First-principles data

[DFT-r2SCAN] Sc₄Nb₄F₂₇ (scandium niobium fluoride) (P-1): atomic volume = 14.2 Å3/atom
[DFT-r2SCAN] Y3Ir3Sn (Cmcm): modulus of rigidity = 33 GPa, Young's modulus = 90 GPa
[r2SCAN+rVV10] RaIn2Te4 (Cccm): modulus of rigidity = 11 GPa, Young's modulus = 28 GPa
[r2SCAN, from the Fermi surface] intermetallic ScFeOs₂Al₂ (P-3m1): average plasma frequency = 3.43 eV
[DFT-HSE06] Ba2CuInO3Te (P4/nmm): net magnetic moment μ = 0.00 μB/atom
[DFT-r2SCAN] intermetallic Pd₅Ag₄Al (Cmmm): calculated density = 10.49 g cm⁻³, energy relative to competing phases = 24 meV atom⁻¹, cohesive energy per atom = 3.83 eV per atom, DOS at E_F = 0.43 per eV per atom
[DFT-r2SCAN] Zr₂TaAlC₂ (zirconium tantalum aluminum carbide) (P6₃/mmc): net magnetic moment μ = 0.00 μB/atom
[DFT-r2SCAN] Ba₂LaW₂N₆ (barium lanthanum tungsten nitride) (I4/mmm): bulk modulus = 131 GPa